At the r2SCAN+U level, triclinic Sr₁₆V₈O₃₁ (strontium vanadium oxide) (space group P1) shows a K/G of 1.73, a speed of sound (longitudinal) of 6.55 km s⁻¹, a shear sound velocity of 3.74 km s⁻¹, an average sound speed v_avg of 4.16 km s⁻¹, a Debye temperature (ΘD) of 518 K and a minimum phonon thermal conductivity of 1.4 W m⁻¹ K⁻¹.
At the DFT-r2SCAN level, orthorhombic MgTiN₂ (magnesium titanium nitride) (space group Pnma) shows a K/G of 2.02, a speed of sound (longitudinal) of 8.91 km s⁻¹, a shear sound velocity of 4.86 km s⁻¹, an average sound speed v_avg of 5.42 km s⁻¹, a Debye temperature (ΘD) of 717 K and a minimum phonon thermal conductivity of 2.0 W m⁻¹ K⁻¹.
According to r2SCAN+U, Fe2TiO4 (space group C2/c) has a K/G of 3.13, a speed of sound (longitudinal) of 6.95 km s⁻¹, a shear sound velocity of 3.29 km s⁻¹, an average sound speed v_avg of 3.70 km s⁻¹, a Debye temperature (ΘD) of 493 K and a minimum phonon thermal conductivity of 1.5 W m⁻¹ K⁻¹. In the lab, Fe2TiO4 (spinel, Fd-3m) shows a longitudinal speed of sound of 5.68 km/s (polycrystal) and a transverse speed of sound of 2.33 km/s (polycrystal).
According to DFT-r2SCAN, shimazakiite-4O (Ca₂B₂O₅) has a K/G of 2.20, a speed of sound (longitudinal) of 7.27 km s⁻¹, a shear sound velocity of 3.87 km s⁻¹, an average sound speed v_avg of 4.32 km s⁻¹, a Debye temperature (ΘD) of 562 K and a minimum phonon thermal conductivity of 1.6 W m⁻¹ K⁻¹.
At the r2SCAN+rVV10 level, monoclinic La₆BiP₂Se₃ (space group C2/m) (remark: metallic, and in good metals electrons carry most of the heat) shows a K/G of 1.78, a speed of sound (longitudinal) of 4.41 km s⁻¹, a shear sound velocity of 2.50 km s⁻¹, an average sound speed v_avg of 2.78 km s⁻¹, a Debye temperature (ΘD) of 268 K and a minimum phonon thermal conductivity of 0.55 W m⁻¹ K⁻¹.
At the DFT-r2SCAN level, tetragonal FePd₅S (iron palladium sulfide) (space group P4/mmm) (remark: metallic, and in good metals electrons carry most of the heat) shows a K/G of 3.14, a speed of sound (longitudinal) of 4.87 km s⁻¹, a shear sound velocity of 2.30 km s⁻¹, an average sound speed v_avg of 2.59 km s⁻¹, a Debye temperature (ΘD) of 313 K and a minimum phonon thermal conductivity of 0.87 W m⁻¹ K⁻¹.
According to DFT-r2SCAN, orthorhombic Sc₄SiCBi (space group Cmcm) (remark: metallic, and in good metals electrons carry most of the heat) has a K/G of 1.66, a speed of sound (longitudinal) of 5.59 km s⁻¹, a shear sound velocity of 3.23 km s⁻¹, an average sound speed v_avg of 3.59 km s⁻¹, a Debye temperature (ΘD) of 392 K and a minimum phonon thermal conductivity of 0.90 W m⁻¹ K⁻¹.
According to DFT-r2SCAN, monoclinic La₈Co₂C (lanthanum cobalt carbide) (space group C2/m) (remark: metallic, and in good metals electrons carry most of the heat) has a K/G of 2.14, a speed of sound (longitudinal) of 2.35 km s⁻¹, a shear sound velocity of 1.26 km s⁻¹, an average sound speed v_avg of 1.41 km s⁻¹, a Debye temperature (ΘD) of 135 K and a minimum phonon thermal conductivity of 0.28 W m⁻¹ K⁻¹.
According to DFT-r2SCAN, hexagonal Zr₄BiSbP₂ (space group P6̄m2) (remark: metallic, and in good metals electrons carry most of the heat) has a K/G of 1.67, a speed of sound (longitudinal) of 5.37 km s⁻¹, a shear sound velocity of 3.10 km s⁻¹, an average sound speed v_avg of 3.44 km s⁻¹, a Debye temperature (ΘD) of 368 K and a minimum phonon thermal conductivity of 0.83 W m⁻¹ K⁻¹.
At the r2SCAN+rVV10 level, triclinic C₁₀H₁₅N₃O₈ (space group P1) shows a K/G of 2.62, a speed of sound (longitudinal) of 4.72 km s⁻¹, a shear sound velocity of 2.37 km s⁻¹, an average sound speed v_avg of 2.66 km s⁻¹, a Debye temperature (ΘD) of 392 K and a minimum phonon thermal conductivity of 1.3 W m⁻¹ K⁻¹.
At the r2SCAN+rVV10 level, TiSnS4 (space group P2/m) shows a K/G of 1.64, a speed of sound (longitudinal) of 4.19 km s⁻¹, a shear sound velocity of 2.43 km s⁻¹, an average sound speed v_avg of 2.70 km s⁻¹, a Debye temperature (ΘD) of 289 K and a minimum phonon thermal conductivity of 0.65 W m⁻¹ K⁻¹.
At the DFT-r2SCAN level, trigonal Sr₄Ta₂O₉ (strontium tantalum oxide) (space group P3̄c1) shows a K/G of 2.53, a speed of sound (longitudinal) of 5.12 km s⁻¹, a shear sound velocity of 2.61 km s⁻¹, an average sound speed v_avg of 2.92 km s⁻¹, a Debye temperature (ΘD) of 351 K and a minimum phonon thermal conductivity of 0.93 W m⁻¹ K⁻¹.
At the r2SCAN+rVV10 level, triclinic C₉H₇FeO₄ (space group P1̄) shows a K/G of 1.98, a speed of sound (longitudinal) of 3.77 km s⁻¹, a shear sound velocity of 2.07 km s⁻¹, an average sound speed v_avg of 2.31 km s⁻¹, a Debye temperature (ΘD) of 322 K and a minimum phonon thermal conductivity of 0.97 W m⁻¹ K⁻¹.
At the r2SCAN+rVV10 level, tetragonal Cu₂WTe₄ (copper tungsten telluride) (space group P4̄2m) shows a K/G of 1.59, a speed of sound (longitudinal) of 2.58 km s⁻¹, a shear sound velocity of 1.51 km s⁻¹, an average sound speed v_avg of 1.68 km s⁻¹, a Debye temperature (ΘD) of 164 K and a minimum phonon thermal conductivity of 0.34 W m⁻¹ K⁻¹.
At the r2SCAN+rVV10 level, tetragonal Ba₆Bi₄O (barium bismuth oxide) (space group P4/mnc) shows a K/G of 1.48, a speed of sound (longitudinal) of 2.89 km s⁻¹, a shear sound velocity of 1.72 km s⁻¹, an average sound speed v_avg of 1.91 km s⁻¹, a Debye temperature (ΘD) of 168 K and a minimum phonon thermal conductivity of 0.31 W m⁻¹ K⁻¹.
According to DFT-r2SCAN, monoclinic Y₆SbP₂S₃ (space group C2/m) (remark: metallic, and in good metals electrons carry most of the heat) has a K/G of 1.52, a speed of sound (longitudinal) of 5.74 km s⁻¹, a shear sound velocity of 3.40 km s⁻¹, an average sound speed v_avg of 3.76 km s⁻¹, a Debye temperature (ΘD) of 393 K and a minimum phonon thermal conductivity of 0.86 W m⁻¹ K⁻¹.